| Compound | Symmetry | Case | Method | Result |
|---|---|---|---|---|
| antifluorite Li2S | Fm-3m | (331) surface | DFT (r2SCAN) | γ$_{surf}$ 0.53 J m⁻² |
| OsSe$_{6}$ | P1 | - | r2SCAN+rVV10 | magnetic moment 0.00 Bohr magnetons per atom |